Calculated properties

formula  symmetry  system  method  remark  result
SmScO3  Pnma  -  HSE06  -  largest atomic spin magnetic moment 4.899 μB
Sr3HfFe2O9  P-3m1  Mn_Fe defect, on 1 of 6 sublattice sites  PBEsol  doubtful: the cells may differ in a second way, such as a distortion that only some of them made, so their differences needn't come from the stated change  largest atomic spin magnetic moment 2.956 μB
wurtzite-derived Mg2PN3  -  Y_Mg defect, on 1 of 16 sublattice sites  r²SCAN  doubtful: differences from other cells or methods may come from unequal k-meshes, smearings or other settings  largest atomic spin magnetic moment 0.222 μB
RbCrS2O8  P-3  -  LDA  -  largest atomic spin magnetic moment 2.956 μB
VInF3  C2/m  -  r2SCAN+D3(BJ)-ATM  -  largest atomic spin magnetic moment 1.981 μB
TlMnSbI6  P312  -  PBEsol  -  largest atomic spin magnetic moment 4.441 μB
TlCdCrCl6(11-20)  P312  d_slab = 6.5 Å  r²SCAN  -  largest atomic spin magnetic moment 2.724 μB
Ba4P2S  I41/amd  V_Ba^0 defect, 28-atom simulation cell  DD-r2SCANH  doubtful: differences from other cells or methods may come from unequal k-meshes, smearings or other settings  largest atomic spin magnetic moment 0.631 μB
Zr3Fe(110)  P4/mmm  d_slab = 4.5 Å  PBEsol  doubtful  largest atomic spin magnetic moment 0.217 μB
HfFe4Ge6(001)  I-42m  d_slab = 4.3 Å  PBEsol+SOC  -  largest atomic spin magnetic moment 2.401 μB; maximum absolute m_orb over all atomic sites 0.089 μB
ZrMoO4(110)  I41/amd  d_slab = 3.5 Å  HSE06  -  largest atomic spin magnetic moment 1.252 μB
RbTmO2(11-20)  R-3m  d_slab = 3.4 Å  mBEEF  -  largest atomic spin magnetic moment 1.824 μB